First-principles data

Compound, Space group, System, Theory, N(E) within ~0.4 eV of EF [states/eV per atom]
Sn3Si5Ge8, R3m, "antimony on the germanium site (SbGe) (site 5 of 8), sublattice concentration 1/24", HSE12s, 0.129